gaseous Zn(OMe)2, name: dimethoxozinc by G0W0@ωB97X-D3(BJ)//ωB97X-D3(BJ) (remark: not checked against measurements) => negative of the energy of occupied level 14 relative to vacuum, counted from the highest, degenerate levels grouped 30.0 eV
gaseous AlF3(PMe3), name: trifluoro(trimethylphosphine)aluminium by G0W0@ωB97X-D3(BJ)//ωB97X-D3(BJ) (remark: not checked against measurements) => negative of the energy of occupied level 14 relative to vacuum, counted from the highest, degenerate levels grouped 23.7 eV, negative of the energy of occupied level 15 relative to vacuum, counted from the highest, degenerate levels grouped 25.6 eV, negative of the energy of occupied level 16 relative to vacuum, counted from the highest, degenerate levels grouped 35.1 eV
gaseous InH2(OiPr), name: dihydrido(isopropoxo)indium by G0W0@ωB97X-D3(BJ)//ωB97X-D3(BJ) (remark: not checked against measurements) => negative of the energy of occupied level 14 relative to vacuum, counted from the highest, degenerate levels grouped 23.7 eV, negative of the energy of occupied level 15 relative to vacuum, counted from the highest, degenerate levels grouped 24.8 eV, negative of the energy of occupied level 16 relative to vacuum, counted from the highest, degenerate levels grouped 24.9 eV, negative of the energy of occupied level 17 relative to vacuum, counted from the highest, degenerate levels grouped 29.6 eV